Q: What does RS-DDH give for the cesium silver gold oxide Cs6AgAuO2 (No. 187)?
A: The calculated band gap is 2.77 eV.